Task: estimate the AM05 result for SnHfO2S (P4/mmm).
Answer: hole mass (harmonic mean over directions) 0.118 m_e

Task: estimate the r²SCAN result for Ga3AlB2N6 (Cm) (remark: doubtful).
Answer: hole mass (harmonic mean over directions) 0.733 m_e

Task: estimate the rSCAN result for ScHf2TaO8 (I-4) ((001) in-plane biaxial strain of +1%) (remark: doubtful).
Answer: hole mass (harmonic mean over directions) 1.824 m_e

Q: What does PBEsol give for ordered Ge1.5Si1.5N4 (R-3m)?
A: The hole mass (harmonic mean over directions) is 0.643 m_e, the shear modulus (Hill average) is 209.3 GPa, the Young's modulus (Hill average) is 499.7 GPa, the elastic constant C11 is 592.7 GPa and the elastic constant C12 is 136.0 GPa.